Computed values

rhombohedral RaCaSe2 (No. 166) was studied in r2SCAN (remark: without LO-TO splitting), where its highest zone-center phonon equals 199 cm⁻¹.

tetragonal SrAgPO4 (No. 82) was studied in MACE-MPA-0 (machine-learned potential), where its lowest optical phonon at the zone centre (negative if imaginary) equals 43.97 cm⁻¹.

pyrochlore scandium pyrosilicate (No. 227) (-1% biaxial strain in the (111) plane) was studied in r2SCAN (remark: without LO-TO splitting), where its highest zone-center phonon equals 904 cm⁻¹.

In2Al3As4Sb (Cm) was studied in r2SCAN, where its lattice constant a equals 13.85 Å, its lattice constant b equals 4.205 Å, its lattice constant c equals 10.28 Å, its density equals 4.649 g/cm³, its mean distance to the nearest neighbour equals 2.513 Å and its β of the conventional cell equals 119.2 °.

Within PBEsol, CdMg4O5 (I-4m2) (+4.5% shear strain between [001] and [100]) is found to have a calculated band gap of 1.80 eV.

L10 VPt was studied in MEAM (force field) (remark: without LO-TO splitting), where its highest zone-center phonon equals 408 cm⁻¹.

rhombohedral FrBe2BO3F2 (No. 155) was studied in PBEsol, where its elastic Debye temperature equals 384.6 K.

Within PET-OMAD-S (machine-learned potential), trigonal ZrSiC2 (No. 156) is found to have a volume of 13.2 Å³ per atom.

TlPbGaF6 (P3) was studied in PET-MAD-S 1.6 (machine-learned potential), where its lowest optical phonon at the zone centre (negative if imaginary) equals 56.70 cm⁻¹.

cubic NaMgSb (No. 216) was studied in HSE06, where its calculated band gap equals 1.77 eV.

Within r2SCAN, tetragonal SrGaAlTe4 (No. 125) is found to have a volume of 33.6 Å³ per atom.

Within HSE06, rhombohedral Ag6TeO6 (silver orthotellurate) (No. 148) (remark: doubtful: it relaxed to a cell whose proportions differ from the given one's by over 8%) is found to have an electron effective mass of 0.49 electron masses.

Within r2SCAN, SnSi3 (P-4m2) (at 2 GPa) is found to have a calculated smallest direct gap of 0.660 eV.

Within r2SCAN, CuSnBi (P63mc) (at 2 GPa) is found to have a volume of 23.9 Å³ per atom.

Within r2SCAN+rVV10, rhombohedral AuScS2 (No. 166) is found to have a volume of 22.4 Å³ per atom.

monoclinic KGeTaO5 (No. 15) was studied in MACE-MPA-0 (machine-learned potential), where its lowest optical phonon at the zone centre (negative if imaginary) equals 83.18 cm⁻¹.

hexagonal CaPtGa (No. 194) was studied in LDA (VWN), where its density of states within about 0.2 eV of the Fermi level equals 0.610 states/eV per atom.

BeCdGe2As4 (I-4) was studied in LDA, where its lowest optical phonon at the zone centre (negative if imaginary) equals 65.92 cm⁻¹.

hexagonal CaRh3SiGe (No. 187) was studied in PBEsol, where its calculated band gap equals 0.00 eV.

trigonal CdPbSSe (No. 156) was studied in HSE06, where its calculated band gap equals 1.50 eV.

monoclinic Ga4Br3Cl (No. 8) was studied in PET-MAD-S 1.6+D3(BJ) (machine-learned potential) (remark: doubtful: it relaxed to a cell whose proportions differ from the given one's by over 8%), where its volume equals 28.2 Å³ per atom.

Within HSE06, orthorhombic MgCd3STe3 (No. 38) (on the lattice of MgZn3STe3) is found to have a calculated band gap of 1.75 eV.

monoclinic Y2SeS2 (No. 12) was studied in r2SCAN+D3(BJ), where its hole mass (harmonic mean over directions) equals 0.579 m_e.

orthorhombic Hf2Mo (No. 63) (+1% uniaxial strain along [010]) was studied in PBEsol (remark: without LO-TO splitting), where its highest zone-center phonon equals 182 cm⁻¹.

monoclinic NaCP (No. 9) was studied in PBEsol, where its formation energy equals 0.74 eV per atom.

hexagonal SiSn (No. 187) (at 1 GPa) was studied in GFN1-xTB (tight binding), where its volume equals 26.9 Å³ per atom.

Within RS-DDH, rhombohedral Mg2SSe (No. 166) (-1% biaxial strain in the (0001) plane) is found to have a calculated smallest direct gap of 3.921 eV.

rhombohedral H6O2ICl (No. 160) was studied in rVV10 (remark: doubtful: two programs disagree under rVV10), where its hole mass (harmonic mean over directions) equals 2.041 m_e.

Within HSE12s, monoclinic VNi (No. 11) (-0.8% uniaxial strain along [010]) (remark: without LO-TO splitting) is found to have a highest zone-center phonon of 311 cm⁻¹.

Within EV93, tetragonal K2ZnO2 (No. 139) is found to have an electron effective mass of 0.68 electron masses.

tetragonal Zn2SnGeP4 (No. 82) was studied in HSE06, where its formation energy equals -0.26 eV per atom.

orthorhombic NbMo2Cu (No. 40) was studied in PBEsol, where its density of states within about 0.2 eV of the Fermi level equals 1.035 states/eV per atom, its shear modulus (Hill average) equals 85.77 GPa, its Young's modulus (Hill average) equals 228.6 GPa, its Poisson's ratio (Hill average) equals 0.333, its longitudinal speed of sound in a polycrystal equals 5.935 km/s and its transverse speed of sound in a polycrystal equals 2.973 km/s.